Computed values

Ru$_4$FeGa$_5$ intermetallic (#123) by r2SCAN meta-GGA => magnetic moment 0.26 μB/atom